Crystal  Symmetry  Method  min. optical phonon freq. at Γ (imag. as negative) [cm^-1]
rhombohedral TlTaF₆  R3̄m  SevenNet-0 (machine-learned potential)  11.08
rhombohedral CsClF₆  R3̄  PBEsol  36.89
V2Pd5  C2/c  PBEsol  84.76
tetragonal HfNbTi₃C₅  I4mm  SevenNet-0 (machine-learned potential)  101.1
monoclinic ordered BeHg₀.₅Zn₀.₅S₂  Cm  PBEsol  37.62
orthorhombic ZrInSn  Cmcm  MACE-MPA-0 (machine-learned potential)  60.03
InSb3STe5  Cm  rVV10  31.50
cubic PtZnIn  F4̄3m  PBEsol  137.0